Simulation summary

[B3PW91] Ga8Te5Se3 (Pm), Pm order with 19% unlike pairs (remark: doubtful: it includes the strain energy of another functional's geometry): energy relative to the Pm order with 36% unlike pairs = 0.741 meV/atom